Compound & System & Theory & Remark & Mean static electronic polarizability [Å³] \\
\hline
gaseous GaO & name: gallium monoxide & ωB97M-V without VV10//ωB97X-D3(BJ) & not checked against measurements & 6.15 \\
gaseous Ni(CO)2(SMe2) & name: dicarbonyl(dimethyl sulfide)nickel & ωB97M-V without VV10//ωB97X-D3(BJ) & not checked against measurements & 16.1 \\
gaseous Pd(OH)2 & name: dihydroxopalladium & ωB97M-V without VV10//ωB97X-D3(BJ) & not checked against measurements & 7.48 \\
gaseous PbI4 & name: lead tetraiodide & ωB97M-V without VV10//ωB97X-D3(BJ) & not checked against measurements & 29.8 \\
gaseous NI2 & name: nitrogen diiodide & ωB97M-V without VV10//ωB97X-D3(BJ) & not checked against measurements & 12.2 \\
gaseous IrF(NH2) & name: amidofluoroiridium & ωB97M-V without VV10//ωB97X-D3(BJ) & not checked against measurements; a ground state's spin is unsure & 7.48 \\
gaseous Ge(SH)2 & name: bis(sulfanyl)germanium & ωB97M-V without VV10//ωB97X-D3(BJ) & not checked against measurements & 11.8 \\
gaseous B(SiMe3)Cl2 & name: dichloro(trimethylsilyl)borane & ωB97M-V without VV10//ωB97X-D3(BJ) & not checked against measurements & 15.8 \\